## uncovered (111) face of platinum, surface Pt atom (bonded to 9 Pt, and to Si of the adsorbate; 0.2 Å above the adsorbate-free surface's top heavy atom; one of 4 alike) beside reacted Si2Cl6 (split into Cl3Si (on Pt), Cl2Si (on Pt) and Cl (on Pt)), surface coverage 0.94 nm⁻²
RPBE ΔSCF on r2SCAN+rVV10 geometries results
remark: its lab check passed, but had no case like this; other products may be lower
core-level Pt 4f7/2 binding energy (from the Fermi level, calibrated to one measured line): 71.40 eV
core-level Pt 4f7/2 binding-energy shift (relative to the substrate's own line): 0.34 eV

## clean (101̄0) surface of GaN, Pt atom (in C8H13Pt; bonded to 4 C, and to N and Ga of the surface) of reacted Pt(MeCp)Me3 (split into C8H13Pt (on Ga and N) and CH3 (on Ga)), surface coverage 1.01 nm⁻²
HSE06 ΔSCF on r2SCAN+rVV10 geometries results
remark: its lab check passed, but had no case like this; its calibration, in a metal, may not carry over; other products may be lower; less sure for a transition metal in a compound
core-level Pt 4f7/2 binding energy (from the vacuum level of the adsorbate-free surface, calibrated to one measured line): 77.85 eV